1. the reaction NH3* → NH2* + H* on Rh(211) precovered with 1.7 acac per nm², 1.78 nm² cell, acac: acetylacetonate: harmonic transition-state theory on rev-vdW-DF2 (remark: this method missed its lab check on clean surfaces' barriers) log10 k_fwd (s⁻¹) at 200 °C 2.8, log10 k_fwd (s⁻¹) at 300 °C 4.5, log10 k_fwd (s⁻¹) at 400 °C 5.8, log10(k_rev/s⁻¹) at 300 °C, per site at unit coverages 2.3
2. the reaction Ir(MeCp)(chd)* → Ir(cyclo[CH2CHCHCHCHCH])(MeCp)* + H* on Ir(211) precovered with 7.7 CO per nm², 1.82 nm² cell, chd: 1,3-cyclohexadiene: harmonic transition-state theory on RPBE//rev-vdW-DF2 (remark: an adsorbate's ring lies on the surface, and has nearly left its metal; may be too fast, as any rise to the separated fragments isn't counted; the reactant is unbound in this method, so this means little) log10 k_fwd (s⁻¹) at 200 °C 12.8, log10 k_fwd (s⁻¹) at 300 °C 12.8, log10 k_fwd (s⁻¹) at 400 °C 12.8